Simulation summary

We ran harmonic transition-state theory on r²SCAN+rVV10//rev-vdW-DF2 on the reaction Rh(acac)(cod)* → Rh(cod)* + acac* on Rh(211) precovered with 7.9 O per nm² (1.78 nm² cell, acac: acetylacetonate, cod: 1,5-cyclooctadiene) (remark: the same calculation in rev-vdW-DF2 missed its lab check on clean surfaces' barriers; any barrier to entering the layer is left out; only an estimate, as no saddle converged; the slab's lower magnetic state isn't used; may be too fast, as any rise to the separated fragments isn't counted) and found that its log10 of the reactive uptake coefficient at 300 °C, excluding site blocking by the layer is 0.0.